DFT results

PET-OMat, anharmonic (SCPH), on a structure that the potential relaxed and DFT didn't gives AgPr₃Cu₂Cl₁₂ [P6̄] (temperature: 300) a lattice anharmonicity σ at 300 K (SCPH with a machine-learned force field, zero-point effects omitted) of 0.35. PET-MAD, anharmonic (SCPH), on a structure that the potential relaxed and DFT didn't predicts that Na₂SbAsSe₄ [P1] (temperature: 300) has a lattice anharmonicity σ at 300 K (SCPH with a machine-learned force field, zero-point effects omitted) of 0.25.